First-principles data

PET-OMAD-S (machine-learned potential) run on Hg3Zn3Se5Te (P3m1) finished: formation enthalpy = -0.37 eV atom⁻¹
PBEsol run on VNb2CN2 (I4/mmm) finished: formation enthalpy = -0.96 eV atom⁻¹
HSE06 run on LaMgPd2Zn (I-4m2) (remark: doubtful: it includes the strain energy of another functional's geometry) finished: formation enthalpy = -0.78 eV atom⁻¹
LDA run on ordered In0.75Ga0.25Te0.25S0.75 (Pm) (remark: doubtful: it relaxed to a cell whose proportions differ from the given one's by over 8%) finished: formation enthalpy = -0.49 eV atom⁻¹